Relaxed structures from a DFT study of the reaction NbBr5* → NbBr4* + Br* on Si-terminated NbSi2(10-12) precovered with 3.3 N(CH3)2 per nm²

They can include metastable forms and reference structures, such as a clean host or a free molecule. Learned potentials proposed many of the starting structures, and made any amorphous part.

A slab (C10H30N5Nb27Si60), relaxed in rev-vdW-DF2 with the first 45 atoms held:
132
Lattice="14.3393 0 0 -4.658 10.7008 0 0 0 25" pbc="T T F"
Si 10.837 1.617 6
Si 6.56 2.243 6.037
Si -0.275 5.184 6
Si 9.787 5.81 6.037
Si 2.952 8.751 6
Si -1.325 9.377 6.037
Si 13.782 0.504 6.487
Si 2.67 4.071 6.487
Si 5.897 7.638 6.487
Nb 8.364 0.541 6.881
Si 4.105 1.081 6.863
Nb 11.592 4.108 6.881
Si 7.332 4.648 6.863
Nb 0.479 7.674 6.881
Si 10.559 8.215 6.863
Nb 0.284 2.986 7.313
Nb 3.511 6.553 7.313
Nb 6.738 10.12 7.313
Nb 1.702 0.082 7.744
Nb 4.929 3.648 7.744
Nb 8.156 7.215 7.744
Si 9.119 3.031 7.763
Si -1.993 6.598 7.763
Si 1.234 10.165 7.763
Si 12.238 1.901 8.138
Si 1.126 5.468 8.138
Si 4.353 9.035 8.138
Si 6.803 2.023 8.588
Si 2.526 2.649 8.626
Si 10.03 5.59 8.588
Si 5.753 6.216 8.626
Si -1.082 9.157 8.588
Si 8.981 9.783 8.626
Si 9.748 0.911 9.076
Si -1.364 4.478 9.076
Si 1.863 8.045 9.076
Nb 4.331 0.947 9.47
Si 0.071 1.487 9.451
Nb 7.558 4.514 9.47
Si 3.298 5.054 9.451
Nb 10.785 8.081 9.47
Si 6.525 8.621 9.451
Nb 10.589 3.393 9.901
Nb -0.523 6.96 9.901
Nb 2.704 10.526 9.901
Nb 12.003 0.493 10.302
Si 5.077 3.42 10.301
Nb 0.891 4.072 10.3
Si 8.319 7.012 10.306
Nb 4.118 7.631 10.302
Si -2.793 10.553 10.309
Si 8.225 2.285 10.715
Si 11.45 5.855 10.712
Si 0.327 9.419 10.732
Si 12.827 3.049 11.149
Si 4.938 10.182 11.133
Si 2.709 2.436 11.227
Si 1.727 6.628 11.2
Si 9.192 9.584 11.213
Si 5.926 6.035 11.297
Si 5.711 1.313 11.729
Si 8.953 4.891 11.734
Si -2.151 8.472 11.745
Nb 0.32 1.376 12.022
Nb 3.545 4.941 12.012
Nb 6.788 8.546 11.981
Si 10.421 1.893 12.188
Si -0.708 5.452 12.189
Si 2.521 9.024 12.196
Nb 3.332 0.222 12.4
Nb 6.555 3.775 12.354
Nb 9.799 7.365 12.372
Si 12.26 0.274 12.93
Nb 7.956 0.838 12.888
Si 1.121 3.865 12.888
Nb 11.183 4.394 12.897
Si 4.332 7.411 12.936
Nb 0.107 7.922 12.902
Si 4.153 2.665 13.151
Si -3.769 9.79 13.193
Si 7.382 6.318 13.268
Si 12.974 2.675 13.533
Si 5.092 9.813 13.509
Si 8.8 3.209 13.588
Si -2.303 6.797 13.561
Si 0.934 10.312 13.607
Si 1.84 6.074 13.837
N 6.705 0.388 14.866
N 9.969 3.847 14.874
N -1.235 7.438 14.899
N 6.94 6.372 14.965
H 10.623 1.827 15.127
H 5.712 2.254 15.072
H 6.196 4.41 15.07
H -1.942 9.438 15.072
H 2.381 3.539 15.232
H 9.319 5.845 15.21
H 2.949 9.202 15.226
H -0.603 5.434 15.279
H 7.744 8.296 15.251
N 2.256 5.632 15.495
C 6.136 5.363 15.62
C 6.217 1.504 15.692
C 10.449 2.731 15.724
H 5.067 5.651 15.656
C -1.636 8.6 15.71
C 9.651 4.972 15.775
C -0.882 6.343 15.829
C 7.083 7.578 15.758
C 2.646 10.097 15.782
H 6.103 8.076 15.925
C 2.47 4.299 16.021
H 2.023 7.608 16.146
H 7.071 1.986 16.2
H 11.393 3.025 16.212
H 10.56 5.237 16.34
H -0.777 8.928 16.321
H 3.539 10.531 16.264
H -2.475 8.341 16.385
H 5.501 1.142 16.456
H 9.698 2.5 16.504
H 3.475 4.195 16.478
H 8.864 4.685 16.499
H -1.743 6.111 16.485
H -0.042 6.653 16.463
C 2.439 6.658 16.501
H 1.919 9.813 16.566
H 6.487 5.189 16.657
H 3.51 6.818 16.747
H 1.722 4.065 16.806
H 7.512 7.338 16.75
H 1.925 6.385 17.444
